PbCd2SSe2 (Cm, monoclinic) was studied in r2SCAN (remark: doubtful), where its hole eff. mass (directional harmonic avg.) equals 0.980 m_e.